DFT results

Calculations on Ag1 Au1 Cs4 Cu2 (Pmm2, No. 25) with MACE-MPA-0 (machine-learned potential) (remark: doubtful: the cell and its end members may not have kept one structure) yield an E_mix (ref. Cs4Au3Ag and Cs4Cu3Ag, both Pmm2) of -8.701 meV/atom.